Calculated properties

At the DFT-r2SCAN level, V8N [Fm-3m] (remark: without LO-TO splitting) shows a maximum zone-center phonon frequency (no LO-TO splitting) of 643 cm-1. At the PET-OMat-S (machine-learned potential) level, Zn₂GeSiAs₄ [I4̄2m] (remark: without LO-TO splitting) shows a maximum zone-center phonon frequency (no LO-TO splitting) of 376 cm-1. According to DFT-HSE06, Mn [R-3m] (+1% biaxial strain in the (0001) plane) (remark: without LO-TO splitting) has a maximum zone-center phonon frequency (no LO-TO splitting) of 275 cm-1. At the PET-OMat-S (machine-learned potential) level, ZrTi2CuIn2 [I4/mmm] (remark: without LO-TO splitting) shows a maximum zone-center phonon frequency (no LO-TO splitting) of 234 cm-1. At the DFT-PBEsol level, Ni₅CuAl₄ [P4/mmm] (remark: without LO-TO splitting) shows a maximum zone-center phonon frequency (no LO-TO splitting) of 369 cm-1. At the DFT-PBEsol level, Cd₆S₃SeTe₂ [P3m1] (remark: without LO-TO splitting) shows a maximum zone-center phonon frequency (no LO-TO splitting) of 286 cm-1. According to DFT-PBEsol, IrPt₂Zn [P4/mmm] (remark: without LO-TO splitting) has a maximum zone-center phonon frequency (no LO-TO splitting) of 205 cm-1. According to DFT-PBEsol, HfNbV₂N₄ [P3m1] (remark: without LO-TO splitting) has a maximum zone-center phonon frequency (no LO-TO splitting) of 690 cm-1.